DFT results

Compound	Symmetry	Case	Theory	Remark	Surface energy [J m-2]
Sm4RhSn4	No. 12	(20-1) facet	DFT (r2SCAN)	-	0.8
Li3Ta8Ir8Al3Sn5	No. 25	(100) facet	DFT (r2SCAN)	may be polar	2.4
ZnC2O4	No. 14	(110) facet	DFT (r2SCAN)	-	0.2
TlMgB5O10	No. 14	(10-2) facet	DFT (r2SCAN)	-	0.9
SrMgCdP2	No. 11	(11-1) facet	DFT-PBEsol	-	0.6
η-Ta2N3	No. 62	(101) facet	DFT (r2SCAN)	-	1.9
BaAu2O2	No. 141	(103) facet	r²SCAN+rVV10	may be polar	0.9
Li3Al5Te8	No. 1	(1-10) facet	r²SCAN+rVV10	-	0.4
Hf3Ir2CuInSb2	No. 44	(031) facet	DFT-PBEsol	may be polar	1.8
In6S7	No. 11	(10-2) facet	DFT (r2SCAN)	-	0.3
Tl3Zr4Te5	No. 187	(0001) facet, same orientation, cut at a different position	r²SCAN+rVV10	-	0.5
CsTh2As2P	P63mc	(10-12) surface	r²SCAN+rVV10	may be polar	1.0
scheelite-type NaBiMo2O8	No. 82	(100) facet	r²SCAN+rVV10	-	0.8
Ba3InAs3	No. 62	(001) facet	DFT (r2SCAN)	-	0.4
MgZnAlO2(BO3)	No. 10	(010) facet	DFT (r2SCAN)	-	1.2
Fe8Ga	No. 164	(10-12) facet	DFT (r2SCAN)	-	2.3